{"formula": "Si–N bond cleavage in Si(NH2)2F-NHSiH3 (silicon nitride cluster model) via acid hydrolysis with aqueous H3O⁺", "case": "1 M etchant, 4 more waters treated explicitly, associative channel", "xc": "ωB97M-V/SMD//B3LYP-D4", "remark": "this method missed its lab check; probably overstates the barrier, as another protonated group would leave first; ωB97M-V's Si-N barriers are far below those from measured etch rates", "overall free-energy barrier ΔG‡ (25 °C, largest climb from the reactants or any earlier minimum) [kJ mol⁻¹]": 34.4, "log10 of the reaction rate per bond in 1/s from the Eyring equation at 25 °C with 1 M etchant": 6.8}
{"formula": "splitting of the Ge–H bond in GeH(GeH3)2–H (a cluster mimicking Ge) on reaction with H3PO4 under aqueous conditions", "case": "3 extra explicit H2O, [etchant] = 1 M, direct route, no adduct", "xc": "PBE0-D3(BJ)/SMD//B3LYP-D4", "remark": "this method missed its lab check; ωB97M-V's barriers for Ge and SiGe are far above those from measured etch rates", "overall free-energy barrier ΔG‡ (25 °C, largest climb from the reactants or any earlier minimum) [kJ mol⁻¹]": 144.2, "log10 of the reaction rate per bond in 1/s from the Eyring equation at 25 °C with 1 M etchant": -12.5}
{"formula": "aqueous-phase hydrolysis of the Si-N linkage by water in the Si(CH2SiH3)(OH)2-NHSiH3 cluster representing SiCN", "case": "adduct-free direct route in pure H₂O, 3 explicit waters in addition to the reactants", "xc": "ωB97M-V/SMD//B3LYP-D4", "remark": "this method missed its lab check; ωB97M-V's Si-N barriers are far below those from measured etch rates", "overall free-energy barrier ΔG‡ (25 °C, largest climb from the reactants or any earlier minimum) [kJ mol⁻¹]": 94.2, "log10 of the pseudo-first-order Eyring rate constant per bond in s⁻¹ at 25 °C in pure water": -3.7}
{"formula": "aqueous-phase Ge–Ge cleavage reaction of GeH2(GeH3)-GeH3 (a cluster model for Ge) with F⁻", "case": "3 extra explicit H2O, [etchant] = 1 M, direct route, no adduct", "xc": "ωB97M-V/SMD//B3LYP-D4", "remark": "this method missed its lab check; ωB97M-V's barriers for Ge and SiGe are far above those from measured etch rates", "overall free-energy barrier ΔG‡ (25 °C, largest climb from the reactants or any earlier minimum) [kJ mol⁻¹]": 159.2, "log10 of the reaction rate per bond in 1/s from the Eyring equation at 25 °C with 1 M etchant": -15.1, "log10 k_Eyring (second order, per bond, k in L mol⁻¹ s⁻¹, dilute limit, 25 °C)": -15.1}
{"formula": "the aqueous cleavage of the Ge-Ge bond of GeHF2-GeH3 (a cluster model of germanium) by HF2⁻", "case": "3 further explicit waters, etchant at 1 mol/L, an alternative to the lowest path found, associative path", "xc": "r2SCAN-D4/SMD//B3LYP-D4", "remark": "this method missed its lab check; rough, as a constrained structure stands in for a saddle; ωB97M-V's barriers for Ge and SiGe are far above those from measured etch rates", "overall free-energy barrier ΔG‡ (25 °C, largest climb from the reactants or any earlier minimum) [kJ mol⁻¹]": 121.5}
{"formula": "Si-Si scission by F⁻(aq) (Si model cluster: SiH2(OH)-SiH2SiH3)", "case": "1 M etchant, 3 more waters treated explicitly, associative channel", "xc": "ωB97M-V/SMD//B3LYP-D4", "remark": "this method missed its lab check", "overall free-energy barrier ΔG‡ (25 °C, largest climb from the reactants or any earlier minimum) [kJ mol⁻¹]": 45.2, "log10 of the reaction rate per bond in 1/s from the Eyring equation at 25 °C with 1 M etchant": 4.9, "log10 k_Eyring (second order, per bond, k in L mol⁻¹ s⁻¹, dilute limit, 25 °C)": 4.9}
{"formula": "aqueous In(OH)2(H2O)-NHIn(OH)2(H2O) + F⁻ reaction (In–N cleavage, InN cluster model)", "case": "3 extra explicit H2O, [etchant] = 1 M, incoming ligand coordinates to the metal first", "xc": "ωB97M-V/C-PCM//B3LYP-D4", "remark": "this method missed its lab check; the metal has fewer neighbors than in many solids, so may react far more easily than its film; the metal may hold too few waters; ωB97M-V's barriers on metals are below measured ones; forms with a further bridge, which can be much lower, were left out", "overall free-energy barrier ΔG‡ (25 °C, largest climb from the reactants or any earlier minimum) [kJ mol⁻¹]": 66.5, "log10 of the reaction rate per bond in 1/s from the Eyring equation at 25 °C with 1 M etchant": 1.1}
{"formula": "Si-H cleavage reaction between the OH⁻ anion and SiGe in aqueous media (cluster model: SiH(GeH3)F-H)", "case": "1 M etchant, 3 more waters treated explicitly, associative channel", "xc": "ωB97M-V/C-PCM//B3LYP-D4", "remark": "this method missed its lab check; rough, as its top isn't a saddle", "overall free-energy barrier ΔG‡ (25 °C, largest climb from the reactants or any earlier minimum) [kJ mol⁻¹]": 52.8, "log10 of the reaction rate per bond in 1/s from the Eyring equation at 25 °C with 1 M etchant": 3.5}
{"formula": "H3O⁺ attack on SiH2(SiH3)-SiH3 (a molecular model of silicon) in water with hydrolysis of the Si–Si bond", "case": "3 extra explicit H2O, [etchant] = 1 M, direct route, no adduct", "xc": "ωB97M-V/SMD//B3LYP-D4", "remark": "this method missed its lab check; probably too high, as the hydronium must stay beside the bond", "overall free-energy barrier ΔG‡ (25 °C, largest climb from the reactants or any earlier minimum) [kJ mol⁻¹]": 178.2, "log10 of the reaction rate per bond in 1/s from the Eyring equation at 25 °C with 1 M etchant": -18.4, "log10 k_Eyring (second order, per bond, k in L mol⁻¹ s⁻¹, dilute limit, 25 °C)": -18.4}
{"formula": "SiH3-H + HO2⁻ reaction (Si–H oxidation in water)", "case": "extra explicit H2O: 3, etchant: 1 mol/L, reaction type: multistep oxidation", "xc": "PBE0-D3(BJ)/SMD//B3LYP-D4", "remark": "this method missed its lab check", "overall free-energy barrier ΔG‡ (25 °C, largest climb from the reactants or any earlier minimum) [kJ mol⁻¹]": 67.0, "log10 of the reaction rate per bond in 1/s from the Eyring equation at 25 °C with 1 M etchant": 1.0}
{"formula": "Ge–O bond cleavage in Ge(GeH3)3–OH (germanium cluster model) by H3PO4 in aqueous solution", "case": "3 additional explicit H₂O, etchant at 1 mol L⁻¹, alternative pathway (direct, no adduct) rather than the lowest found", "xc": "ωB97M-V/C-PCM//B3LYP-D4", "remark": "this method missed its lab check; rough, as a constrained structure stands in for a saddle", "overall free-energy barrier ΔG‡ (25 °C, largest climb from the reactants or any earlier minimum) [kJ mol⁻¹]": 96.6}
{"formula": "Si-O bond breaking by aqueous HF/HCl etchant in the Si(OSiH3)2(CH3)-OSiH3 cluster model of low-k carbon-doped oxide", "case": "3 additional explicit water molecules, 1 M preassociated etchant, associative pathway", "xc": "r2SCAN-D4/SMD//B3LYP-D4", "remark": "this method missed its lab check", "overall free-energy barrier ΔG‡ (25 °C, largest climb from the reactants or any earlier minimum) [kJ mol⁻¹]": 76.2, "log10 of the reaction rate per bond in 1/s from the Eyring equation at 25 °C with the preassociated etchant complex at 1 M": -0.6}
{"formula": "the aqueous cleavage of the Si-O bond of SiF3-OSiF3 (a cluster model of SiO2) by OH⁻", "case": "3 further explicit waters, etchant at 1 mol/L, associative path", "xc": "r2SCAN-D4/SMD//B3LYP-D4", "remark": "this method missed its lab check", "overall free-energy barrier ΔG‡ (25 °C, largest climb from the reactants or any earlier minimum) [kJ mol⁻¹]": 41.9, "log10 of the reaction rate per bond in 1/s from the Eyring equation at 25 °C with 1 M etchant": 5.5}
{"formula": "the aqueous oxidation of the Si-H bond of Si(OH)F2-H by peracetic acid", "case": "3 further explicit waters, etchant at 1 mol/L, an alternative to the lowest path found, multistep oxidation", "xc": "DLPNO-CCSD(T)/CBS//B3LYP-D4 plus ωB97M-V/SMD solvation", "remark": "this method missed its lab check", "overall free-energy barrier ΔG‡ (25 °C, largest climb from the reactants or any earlier minimum) [kJ mol⁻¹]": 79.6}
{"formula": "the aqueous oxidation of the Si-C bond of Si(OSiH3)3-CH3 (a cluster model of a low-k organosilicate) by H2O2", "case": "3 further explicit waters, etchant at 1 mol/L, multistep oxidation", "xc": "PBE0-D3(BJ)/SMD//B3LYP-D4", "remark": "this method missed its lab check", "overall free-energy barrier ΔG‡ (25 °C, largest climb from the reactants or any earlier minimum) [kJ mol⁻¹]": 164.5, "log10 of the reaction rate per bond in 1/s from the Eyring equation at 25 °C with 1 M etchant": -16.0}
{"formula": "cleavage of the Si–Ge bond by HF in water for the SiH(OH)2-GeH3 cluster model of SiGe", "case": "1 M etchant, 3 more waters treated explicitly, associative channel", "xc": "r2SCAN-D4/SMD//B3LYP-D4", "remark": "this method missed its lab check; ωB97M-V's barriers for Ge and SiGe are far above those from measured etch rates", "overall free-energy barrier ΔG‡ (25 °C, largest climb from the reactants or any earlier minimum) [kJ mol⁻¹]": 47.9, "log10 of the reaction rate per bond in 1/s from the Eyring equation at 25 °C with 1 M etchant": 4.4}
{"formula": "hydrolysis of the Si-Si bond in Si(OH)3-SiH3 (a cluster model of silicon) in aqueous solution", "case": "competing associative path, not the lowest found, 6 extra explicit waters, pure water", "xc": "PBE0-D3(BJ)/SMD//B3LYP-D4", "remark": "this method missed its lab check", "overall free-energy barrier ΔG‡ (25 °C, largest climb from the reactants or any earlier minimum) [kJ mol⁻¹]": 84.8}
{"formula": "rupture of the Si–N bond of Si(OH)3-N(SiH3)2 (a model cluster for silicon nitride) by a water molecule with the aid of the F⁻ anion in aqueous solution", "case": "with 3 extra explicit water molecules and 1 M etchant, via an associative route other than the lowest route identified", "xc": "ωB97M-V/C-PCM//B3LYP-D4", "remark": "this method missed its lab check; ωB97M-V's Si-N barriers are far below those from measured etch rates", "overall free-energy barrier ΔG‡ (25 °C, largest climb from the reactants or any earlier minimum) [kJ mol⁻¹]": 101.2}
{"formula": "aqueous-phase hydrolysis of the Si-Ge linkage by water in the SiHF2-GeH3 cluster representing SiGe", "case": "competing associative path, not the lowest found, 3 extra explicit waters, pure water", "xc": "r2SCAN-D4/SMD//B3LYP-D4", "remark": "this method missed its lab check; ωB97M-V's barriers for Ge and SiGe are far above those from measured etch rates", "overall free-energy barrier ΔG‡ (25 °C, largest climb from the reactants or any earlier minimum) [kJ mol⁻¹]": 53.9}
{"formula": "aqueous cleavage of the Si-O bond of Si(CH3)3-OSi(OH)3 (a cluster model of a silylated oxide or low-k film) by H2SO4", "case": "extra explicit H2O: 3, etchant: 1 mol/L, preassociated, pathway: direct, no adduct", "xc": "ωB97M-V/C-PCM//B3LYP-D4", "remark": "this method missed its lab check", "overall free-energy barrier ΔG‡ (25 °C, largest climb from the reactants or any earlier minimum) [kJ mol⁻¹]": 93.3, "log10 of the reaction rate per bond in 1/s from the Eyring equation at 25 °C with the preassociated etchant complex at 1 M": -3.6}
{"formula": "aqueous-phase hydrolysis of the Si-O linkage by water in the Si(OSiH3)2F-OSiH3 cluster representing SiO2", "case": "3 additional explicit water molecules, pure water, associative mechanism", "xc": "ωB97M-V/C-PCM//B3LYP-D4", "remark": "this method missed its lab check", "overall free-energy barrier ΔG‡ (25 °C, largest climb from the reactants or any earlier minimum) [kJ mol⁻¹]": 77.3, "log10 of the pseudo-first-order Eyring rate constant per bond in s⁻¹ at 25 °C in pure water": -0.7}
{"formula": "aqueous cleavage of the Si-O bond of SiH2(OH)-OSiH3 (a cluster model of hydrogen silsesquioxane) by acid hydrolysis with H3O⁺", "case": "1 M etchant, 3 more waters treated explicitly, associative channel", "xc": "ωB97M-V/SMD//B3LYP-D4", "remark": "this method missed its lab check; probably too high, as the hydronium must stay beside the bond", "overall free-energy barrier ΔG‡ (25 °C, largest climb from the reactants or any earlier minimum) [kJ mol⁻¹]": 79.4, "log10 of the reaction rate per bond in 1/s from the Eyring equation at 25 °C with 1 M etchant": -1.1, "log10 k_Eyring (second order, per bond, k in L mol⁻¹ s⁻¹, dilute limit, 25 °C)": -1.1}
{"formula": "aqueous-phase Si–H scission of Si(OH)2F-H by the OH⁻ ion", "case": "1 M etchant, 3 more waters treated explicitly, associative channel", "xc": "ωB97M-V/SMD//B3LYP-D4", "remark": "this method missed its lab check", "overall free-energy barrier ΔG‡ (25 °C, largest climb from the reactants or any earlier minimum) [kJ mol⁻¹]": 46.6, "log10 of the reaction rate per bond in 1/s from the Eyring equation at 25 °C with 1 M etchant": 4.6, "log10 k_Eyring (second order, per bond, k in L mol⁻¹ s⁻¹, dilute limit, 25 °C)": 8.3}
{"formula": "aqueous cleavage of the Si-Ge bond of Si(OSiH3)2(GeH3)-GeH3 (a cluster model of SiGe under its native oxide) by F⁻", "case": "with 3 extra explicit water molecules and 1 M etchant, via an associative route other than the lowest route identified", "xc": "ωB97M-V/C-PCM//B3LYP-D4", "remark": "this method missed its lab check; ωB97M-V's barriers for Ge and SiGe are far above those from measured etch rates", "overall free-energy barrier ΔG‡ (25 °C, largest climb from the reactants or any earlier minimum) [kJ mol⁻¹]": 50.3}
{"formula": "aqueous cleavage of the Ti-N bond of Ti(OOH)(OH)2-NHTi(OH)3 (a cluster model of titanium nitride in peroxide) by F⁻", "case": "3 extra explicit H2O, [etchant] = 1 M, incoming ligand coordinates to the metal first", "xc": "PBE0-D3(BJ)/SMD//B3LYP-D4", "remark": "this method missed its lab check; the metal has fewer neighbors than in many solids, so may react far more easily than its film; the metal may hold too few waters; ωB97M-V's barriers on metals are below measured ones; forms with a further bridge, which can be much lower, were left out", "overall free-energy barrier ΔG‡ (25 °C, largest climb from the reactants or any earlier minimum) [kJ mol⁻¹]": 36.5, "log10 of the reaction rate per bond in 1/s from the Eyring equation at 25 °C with 1 M etchant": 6.4}
{"formula": "wet-etch step in which aqueous OH⁻ breaks the Si-N bond of the SiCN cluster model Si(OH)3-N(CH3)2", "case": "1 M etchant, 3 more waters treated explicitly, associative channel", "xc": "PBE0-D3(BJ)/SMD//B3LYP-D4", "remark": "this method missed its lab check; ωB97M-V's Si-N barriers are far below those from measured etch rates", "overall free-energy barrier ΔG‡ (25 °C, largest climb from the reactants or any earlier minimum) [kJ mol⁻¹]": 54.3, "log10 of the reaction rate per bond in 1/s from the Eyring equation at 25 °C with 1 M etchant": 3.3}
{"formula": "cleavage of the Ge–Si bond by HF in water for the GeH2(OH)-SiH3 cluster model of SiGe", "case": "with 3 extra explicit water molecules and 1 M etchant, via an associative route other than the lowest route identified", "xc": "DLPNO-CCSD(T)/CBS//B3LYP-D4 plus ωB97M-V/SMD solvation", "remark": "this method missed its lab check; ωB97M-V's barriers for Ge and SiGe are far above those from measured etch rates", "overall free-energy barrier ΔG‡ (25 °C, largest climb from the reactants or any earlier minimum) [kJ mol⁻¹]": 175.0}
{"formula": "the aqueous cleavage of the Ge-Si bond of GeH2(SiH3)-SiH3 (a cluster model of SiGe) by water (helped by H3PO4)", "case": "3 further explicit waters, etchant at 1 mol/L, direct path with no adduct", "xc": "PBE0-D3(BJ)/SMD//B3LYP-D4", "remark": "this method missed its lab check; ωB97M-V's barriers for Ge and SiGe are far above those from measured etch rates", "overall free-energy barrier ΔG‡ (25 °C, largest climb from the reactants or any earlier minimum) [kJ mol⁻¹]": 201.9, "log10 of the reaction rate per bond in 1/s from the Eyring equation at 25 °C with 1 M etchant": -22.6}
{"formula": "aqueous cleavage of the Si-Si bond of SiH3-SiH3 (a cluster model of silicon) by HF2⁻ with NH4⁺", "case": "3 additional explicit water molecules, 1 M preassociated etchant, associative pathway", "xc": "DLPNO-CCSD(T)/CBS//B3LYP-D4 plus ωB97M-V/SMD solvation", "remark": "this method missed its lab check", "overall free-energy barrier ΔG‡ (25 °C, largest climb from the reactants or any earlier minimum) [kJ mol⁻¹]": 109.3, "log10 of the reaction rate per bond in 1/s from the Eyring equation at 25 °C with the preassociated etchant complex at 1 M": -6.3}
{"formula": "hydrolysis of the Si-Si bond in SiH(SiH3)(OH)-SiH3 (a cluster model of silicon) in aqueous solution", "case": "neat H₂O, 3 added explicit H₂O, direct route other than the lowest-lying one located, no intermediate adduct", "xc": "ωB97M-V/C-PCM//B3LYP-D4", "remark": "this method missed its lab check", "overall free-energy barrier ΔG‡ (25 °C, largest climb from the reactants or any earlier minimum) [kJ mol⁻¹]": 114.5}
{"formula": "aqueous cleavage of the Si-O bond of SiF2-O in the ring SiF2O(SiH2O)3 (a cluster model of SiO2) by F⁻", "case": "1 M etchant, 3 more waters treated explicitly, associative channel", "xc": "PBE0-D3(BJ)/SMD//B3LYP-D4", "remark": "this method missed its lab check", "overall free-energy barrier ΔG‡ (25 °C, largest climb from the reactants or any earlier minimum) [kJ mol⁻¹]": 48.3, "log10 of the reaction rate per bond in 1/s from the Eyring equation at 25 °C with 1 M etchant": 4.3}
{"formula": "wet-etch step in which aqueous HF2⁻ breaks the Ge-Si bond of the SiGe cluster model GeF3-SiH3", "case": "1 M etchant, 3 more waters treated explicitly, associative channel", "xc": "r2SCAN-D4/SMD//B3LYP-D4", "remark": "this method missed its lab check; ωB97M-V's barriers for Ge and SiGe are far above those from measured etch rates", "overall free-energy barrier ΔG‡ (25 °C, largest climb from the reactants or any earlier minimum) [kJ mol⁻¹]": 115.8, "log10 of the reaction rate per bond in 1/s from the Eyring equation at 25 °C with 1 M etchant": -7.5}